Calculated properties

formula & space group & method & remark & heat of formation [eV atom⁻¹] \\
\hline
Zn$_{2}$Sb$_{2}$O$_{5}$ & P-3m1, #164 & LDA & doubtful: it includes the strain energy of another functional's geometry & -1.07 \\